Calculated properties

## VN (vanadium nitride) (P6̄m2), vacancy-mediated Au diffusion, replacing nitrogen, with a nitrogen-site vacancy as its partner
PBEsol on r2SCAN geometries results
remark: not checked against measurements
solute-vacancy binding energy (positive if they attract): 1.13 eV

## MoC (molybdenum monocarbide) (P6̄m2), vacancy-mediated Rh diffusion, replacing carbon, with a carbon-site vacancy as its partner
RPBE on r2SCAN geometries results
remark: not checked against measurements; the host rearranges differently round the pair and the lone vacancy
solute-vacancy binding energy (positive if they attract): 1.00 eV

## Ta₂AlC (P6₃/mmc), vacancy-mediated Mo diffusion, replacing aluminum, with an aluminum-site vacancy as its partner
RPBE on r2SCAN geometries results
remark: not checked against measurements
solute-vacancy binding energy (positive if they attract): -0.05 eV

## RhSi (rhodium silicide) (Pnma), vacancy-mediated W diffusion, Rh sublattice, paired with V_Rh, lattice parameters b < a < c
optB86b-vdW on r2SCAN geometries results
remark: not checked against measurements
solute-vacancy binding energy (positive if they attract): 0.24 eV